HSE06 gives interstitial O near the interface of amorphous HfO2 on amorphous InGaZnO4 (5.5 Å into the amorphous HfO2 from interface 2, bonded to 2 Hf + 1 O at charge +2, bonded to 3 Hf at charge -2) (remark: one site in one model; a metastable level; the defect moves or rebonds away from this site; its depth differs with its charge; this method missed its lab check; includes rebonding) a vertical transition level relative to the a-InGaZnO4 valence band maximum, q = +1 → 0 of 3.18 eV, a reorganization energy in the final charge state, q = +1 → 0 of 1.99 eV and a configuration coordinate displacement ΔQ for the +1/0 transition of 13.2 amu^½ Å.